Calculated properties

HSE06 on r²SCAN geometries run on strontium interstitial in amorphous Si2N2O, charge +2, Fermi level at mid-gap, mean over cells' lowest sites (remark: not checked against measurements; a learned potential made the glass; the guest binds to a flaw of the glass in some cells) finished: E_sol vs. isolated Sr atom = -3.34 eV
PBEsol on r²SCAN geometries run on interstitial Nb in a-SiCN:H with 39 at.% H, charge +2, Fermi level at mid-gap, mean over cells' lowest sites (remark: not checked against measurements; the glass is a bond-switching model; the glass settled further in some cells) finished: incorporation energy with respect to bulk Nb = 3.87 eV, E_sol vs. isolated Nb atom = -3.84 eV
RPBE on r²SCAN geometries run on Ni2Si (dinickel silicide) (Pnma), La substituting for Si (La_Si) (remark: not checked against measurements) finished: dissolution energy of La with elemental bulk La and Si as reference states = 3.17 eV
optB86b-vdW on r²SCAN geometries run on V2AlC (vanadium aluminum carbide) (P63/mmc), Ni substituting for vanadium (Ni_V) (remark: not checked against measurements) finished: dissolution energy of Ni with elemental bulk Ni and V as reference states = 1.73 eV
r²SCAN run on CoSi2 (Fm-3m), B trapped at a vacancy of Co, B next to 8 Si, including the vacancy's formation, B taken from B2H6 with release of H2, removed Co referred to the pure element (remark: not checked against measurements) finished: solution energy E_sol excluding zero-point energy = 1.52 eV, heat of solution with zero-point correction = 1.16 eV
r²SCAN run on Re (rhenium) (P63/mmc), N interstitial (N_i), most stable site, N next to 6 Re, N taken from NH3 with release of H2 (remark: this method missed its lab check on heats of solution) finished: solution energy E_sol excluding zero-point energy = 1.19 eV, heat of solution with zero-point correction = 0.78 eV
r²SCAN run on Ti5Si3 (pentatitanium trisilicide) (P63/mcm), vanadium substituting for Ti, the lowest of the inequivalent sites, rich limits set by the pure elements or spontaneous vacancies, ignoring other compounds (remark: not checked against measurements) finished: dissolution energy of V from bulk V (Ti-rich) = 0.04 eV, dissolution energy of V from bulk V (Si-rich) = -1.26 eV
RPBE on rescaled r²SCAN geometries run on ZrSi2 (zirconium disilicide) (Cmcm), F interstitial (F_i), most stable site, F next to 1 Si and 1 Zr, F taken from HF with release of H2 (remark: not checked against measurements) finished: solution energy E_sol excluding zero-point energy = 2.40 eV, dissolution energy with r2SCAN zero-point correction = 2.36 eV
r²SCAN run on Ta4N3 (I4/mmm), Ir interstitial (Ir_i), vacancy-ordered rock-salt structure (remark: not checked against measurements; the ideal crystal is unstable in this method) finished: E_sol(Ir) vs. bulk Ir = 5.28 eV
optB86b-vdW on r²SCAN geometries run on NiSi2 (Fm-3m), Sn on Si's site (remark: not checked against measurements) finished: dissolution energy of Sn with elemental bulk Sn and Si as reference states = 1.18 eV
r²SCAN+rVV10 run on In2O3 (amorphous), one H2 molecule, at one cell's lowest site, centred 2.63 Å from the nearest atom of the undisturbed glass, closest contact H to O 2.37 Å (remark: not checked against measurements; a learned potential made the glass; for the intact gas, which may also react with the glass) finished: energy of solution from the gas phase (negative if energetically favourable) = -0.09 eV, ZPE correction to the solution energy = 0.12 eV
r²SCAN run on Ru2Al3 (I4/mmm), W substituting for Ru (W_Ru), rich limits set by the pure elements or spontaneous vacancies, ignoring other compounds (remark: not checked against measurements) finished: dissolution energy of W from bulk W (Ru-rich) = 2.52 eV, dissolution energy of W from bulk W (Al-rich) = 0.60 eV
r²SCAN run on potassium interstitial in amorphous Ti35Al15N50, relaxed from the largest voids, mean over sites (remark: not checked against measurements; a learned potential made the glass) finished: incorporation energy with respect to bulk K = 2.14 eV
r²SCAN+rVV10 on rescaled r²SCAN geometries run on Ta (P42/mnm), B trapped at a vacancy, the lowest of the inequivalent Ta sites, B next to 10 Ta, including the vacancy's formation, B taken from B2H6 with release of H2 (remark: not checked against measurements) finished: solution energy E_sol excluding zero-point energy = 1.01 eV, dissolution energy with r2SCAN zero-point correction = 0.61 eV
optB86b-vdW on r²SCAN geometries run on ZrC (zirconium monocarbide) (Fm-3m), Ni substituting for C (Ni_C) (remark: not checked against measurements) finished: defect formation energy of dissolved Ni, carbon chemical potential from diamond, Ni from its bulk = 2.94 eV
optB86b-vdW on r²SCAN geometries run on Ni2Al3 (P-3m1), Y substituting for Ni (Y_Ni) (remark: not checked against measurements) finished: dissolution energy of Y with elemental bulk Y and Ni as reference states = 3.17 eV
PBEsol on r²SCAN geometries run on nickel interstitial in amorphous MgAl2O4, charge -1, Fermi level at mid-gap, mean over cells' lowest sites (remark: not checked against measurements; a learned potential made the glass) finished: incorporation energy with respect to bulk Ni = 4.17 eV, E_sol vs. isolated Ni atom = -1.29 eV
DD-PBE0 on r²SCAN geometries run on an extra Mo atom in amorphous MgSiO3, charge 0, mean over cells' lowest sites (remark: not checked against measurements; a learned potential made the glass) finished: E_sol vs. isolated Mo atom = -1.12 eV
r²SCAN run on TaN (tantalum mononitride) (P-62m), Re interstitial (Re_i) (remark: not checked against measurements; may not be converged with the cell's size) finished: E_sol(Re) vs. bulk Re = 9.41 eV
r²SCAN run on NbC (niobium(IV) carbide) (Fm-3m), Sc substituting for Nb (Sc_Nb) (remark: not checked against measurements) finished: dissolution energy of Sc with elemental bulk Sc and Nb as reference states = -0.93 eV
r²SCAN run on VN (vanadium mononitride) (P-6m2), Pt substituting for vanadium (Pt_V) (remark: not checked against measurements) finished: dissolution energy of Pt with elemental bulk Pt and V as reference states = 6.39 eV
r²SCAN+rVV10 on r²SCAN geometries run on one Ni interstitial in FSG (SiOF) with 7% F, charge +2, Fermi level at mid-gap, mean over cells' lowest sites (remark: not checked against measurements; the glass is a bond-switching model) finished: incorporation energy with respect to bulk Ni = 4.22 eV, E_sol vs. isolated Ni atom = -0.63 eV
PBEsol on rescaled r²SCAN geometries run on Mo3Si (trimolybdenum silicide) (Pm-3n), bromine trapped by the silicon vacancy, Br next to 12 Mo, including the vacancy's formation, Br taken from HBr with release of H2, removed Si referred to the pure element (remark: not checked against measurements) finished: solution energy E_sol excluding zero-point energy = 5.61 eV, dissolution energy with r2SCAN zero-point correction = 5.60 eV
r²SCAN+rVV10 on r²SCAN geometries run on an extra Ru atom in amorphous Sc2O3, charge +4, Fermi level at mid-gap, mean over cells' lowest sites (remark: not checked against measurements; a learned potential made the glass) finished: incorporation energy with respect to bulk Ru = 3.68 eV, E_sol vs. isolated Ru atom = -2.99 eV